When neutral boron at an interstitial site (Bᵢ) in P2 Pt2 Sr1 Y1 in P3̄m1 (24-atom cell, from the pure elements) is calculated with r2SCAN+SOC (remark: doubtful: it includes the strain energy of another functional's geometry), the E_f is 1.77 eV.
We ran HSE06 on neutral titanium on the tantalum site (Ti_Ta) in K3 O9 Ta2 Ti1 in P3̄m1 (30-atom cell, from the pure elements) (remark: doubtful: it includes the strain energy of another functional's geometry) and found that its E_f is 3.00 eV.